We ran RPBE//rev-vdW-DF2 on dissociation of adsorbed MoF into adsorbed Mo and F on Si-terminated Mo3Si(110) precovered with 5.9 F per nm² (slab area 1.35 × 10⁻¹⁴ cm² per cell) (remark: the barrier may be too high, as the path starts above the reactants' lowest state; the layer rearranges into a higher form than its reference, and a lower one may exist) and found that its change in transition-state energy from the clean surface, with both energies relative to the gas is 1.29 eV.

We ran PBEsol on HSE06 geometries on the C_O-Ca_Zr associate in monoclinic ZrO2 in No. 14 (charge -1, spin 1/2, on the O site with 3 Zr at a mean 2.09 Å, about C1 symmetry, nucleus: Zr with 6 O at 2.05 to 2.31 Å and 1 C at 2.25 Å, 2.25 Å from the atom with the most spin) (remark: the sign means little, as η is near 1) and found that its ⁹¹Zr nuclear quadrupole coupling constant (NQCC) is -27.1 MHz.

When a Sr_Ba center in tetragonal BaTiO3 in No. 99 is calculated with DD-RSH-CAM (remark: the perfect host is probably unstable at 0 K; a further charge may be stable), the sole stable charge state is 0.00 e.

When an unsaturated bond on a Si atom bonded to three C atoms, close to the interface of SiO2 on 4H-SiC(11-20) (0.8 Å into the 4H-SiC from interface 1, total charge +1, reaction: Si-H + H on an anion → bare Si + H2) is calculated with r2SCAN + transition-state theory with a kT/h prefactor (remark: one path at one site in one model; the H2 is bound to the site; the same calculation in HSE06 missed its lab check), the lg(kf/s⁻¹), ZPE-corrected, at 125 °C is 4.2 and the lg(kf/s⁻¹), ZPE-corrected, at 400 °C is 8.0.

When the As_Ga-V_Ga associate in cubic GaAs (charge -2, spin 1/2, about Cs symmetry, nucleus: As with 2 Ga at 2.47 Å and 1 As at 2.50 Å, 4.36 Å from the atom with the most spin) is calculated with DD-PBE0 on HSE06 geometries (remark: the isotropic part lacks core polarization), the isotropic part of the ⁷⁵As hyperfine interaction is -28.9 MHz and the ⁷⁵As dipolar hyperfine coupling A_dip (A∥ = A_iso + 2A_dip) is 39.4 MHz.

When P-4m2 GaAlAs2 doped with 1.4×10²¹ cm⁻³ Se (6.25% of the As sites) (atomically ordered alloy, neutral dopants on a regular lattice, r2SCAN cell of the dopant-free crystal, SOC off) is calculated with TASK on r2SCAN geometries (remark: not checked against measurements), the electron–dopant coupling strength (RMS matrix element × cell volume, Δk = 1.11 Å⁻¹, 0.00 eV from the CB edge) is 40 eV Å³.

We ran PBEsol ΔSCF on HSE06 geometries on an O atom (bonded to 3 Si at 1.75 to 1.87 Å; 1.7 Å from the defect's centre; 4.4 Å into the amorphous SiO2 from the interface) at an O vacancy (charge +2; 5.7 Å into the amorphous SiO2 from the interface) in a stack of Hf0.5Zr0.5O2 (orthorhombic, (100) orientation) on SiO2 (amorphous) (remark: atoms' shifts narrowly missed their lab check; one small model of the interface; the alloy is an ordered stand-in; includes a wider rearrangement of the stack; includes this model's interface dipole) and found that its O 1s CLS referenced to the mean line inside the orthorhombic Hf0.5Zr0.5O2 without the defect is 4.20 eV, its O 1s initial-state shift relative to the mean line in orthorhombic-phase Hf0.5Zr0.5O2 without the defect is 2.98 eV and its total minus initial-state O 1s binding-energy shift, both referenced to the average inside orthorhombic Hf0.5Zr0.5O2 without the defect is 1.22 eV.

When a C atom (bonded to 3 H and N; C-N 1.45 Å; one of 9 alike) of intact adsorbed Ta(NMe2)5 on monoclinic HfO2(-111) fluorinated to 18.3 F atoms/nm² (0.76 nm⁻² coverage) is calculated with r2SCAN ΔSCF on r2SCAN+rVV10 geometries (remark: not checked against measurements; the surface is metastable, as it has a lower form; a bond of the surface opens), the C 1s core-level shift vs. C bonded to 3 H and N in gas-phase Ta(NMe2)5 is 2.89 eV, the initial-state part of the C 1s shift (relative to C bonded to 3 H and N in gaseous Ta(NMe2)5) is 3.50 eV and the final-state (screening) part of the C 1s shift (relative to C bonded to 3 H and N in gaseous Ta(NMe2)5) is -0.61 eV.

We ran r2SCAN molecular dynamics on the recoil ejection of Si from the surface of Si0.5Ge0.5(100)-(2×1), with one H on each dimer atom, then modified (H replaced by F: 6.5 per nm²) (kick along the outward normal to the Si atom and not to its ligands, which has 3 Si-F and 1 Si-Ge bonds to the surface or its ligands and lies 0.98 Å below the highest atom, 1.22 nm² cell at 0 K, one trajectory after a recoil of 5.487 eV, the departing fragment being the kicked atoms with any ligands that hung on them, less any that have broken away) and found that its Δz_frag at t = 29.43 fs is 0.54 Å and its Δz_frag at t = 58.85 fs is 1.01 Å.

When a near-interface interstitial H atom in the Al2O3-on-Al0.25Ga0.75N(0001) stack (z = 4.6 Å into the a-Al2O3 from interface 2, Al0.25Ga0.75N N face (000-1) against amorphous Al2O3, coordination 1 O (q = +1) and 1 Al (q = -1)) is calculated with DFT-HSE06 (remark: one site in one model; shallow levels aren't counted; its depth differs with its charge), the stable charge state q at EF = EV (Al0.25Ga0.75N) is 1 e and the stable charge state for the Fermi level at the Al0.25Ga0.75N conduction band minimum is -1 e.

When a vacant O site with NH introduced, near the interface of amorphous HfO2 on amorphous SiO2 (a-HfO2 side of interface 1, d = 1.2 Å) is calculated with TASK (remark: one site in one model; the passivant doesn't stay bonded at the defect; includes a wider rearrangement of the stack; an unsure charge correction; its depth differs with its charge; the same calculation in HSE06 missed its lab check), the thermodynamic transition level ε(+6/+5) relative to the valence band maximum of amorphous HfO2 is 0.75 eV and the thermodynamic transition level ε(+5/0) relative to the valence band maximum of amorphous HfO2 is 1.27 eV.

We ran DFT-PBEsol on lattice diffusion of P in Ir (remark: the same calculation in r2SCAN missed its lab check) and found that its P_Ir–V_Ir pair migration barrier is 1.59 eV.

When an O atom (bonded to 3 Hf at 1.99 to 2.16 Å; 2.7 Å from the defect's centre; 4.4 Å into the monoclinic HfO2(010) from the electrode's outer plane) at H on O's site (1.7 Å into the monoclinic HfO2(010) from the electrode's outer plane) in a stack of Pt(111)-electrode/monoclinic HfO2(010)/Pt(111)-electrode structure is calculated with LAK ΔSCF on r2SCAN geometries (remark: atoms' shifts narrowly missed their lab check; one small model of the interface), the O 1s chemical shift relative to the same atom in the absence of the defect is 0.34 eV.

When an antiparallel bilayer of Bi2SeTe2 in AbCaB CbAcB stacking (site letters run upward through the stack, cations lowercase and anions uppercase) is calculated with DFT (LDA) (remark: not checked against measurements), the spacing of the atomic planes bounding the van der Waals gap is 2.812 Å, the change in electrostatic potential from the bottom vacuum to the top vacuum is 61.0 mV, the ω_shear (rigid layers) is 13.0 cm⁻¹, the rigid-layer compressional mode frequency is 21.8 cm⁻¹ and the difference in mean electrostatic potential at the atomic sites (upper layer minus lower) is 59.6 mV.

When the gas-phase reaction Si(OCH3)4 + N2H4 → Si(NHNH2)(OCH3)3 + CH3OH is calculated with PW6B95-D3(BJ)//ωB97X-D3(BJ) (remark: the same calculation in ωB97M-V missed its lab check on activation energies), the activation enthalpy at 298 K relative to the separated reactants on the singlet surface is 104.3 kJ/mol.

When an O atom (bonded to 3 Al at 1.75 to 1.86 Å; 1.6 Å from the defect's centre; 2.2 Å into the amorphous Al2O3 from the interface) at an O vacancy (charge 0; 1.7 Å into the amorphous Al2O3 from the interface) in a stack of Al2O3 on In0.5Ga0.5As(001) with cation termination is calculated with HSE06 ΔSCF (remark: atoms' shifts narrowly missed their lab check; one small model of the interface; the alloy is an ordered stand-in; includes a wider rearrangement of the stack; its carriers may lie in a trap of the stack's own), the O 1s binding energy shift relative to the average inside the defect-free amorphous Al2O3 is 1.05 eV.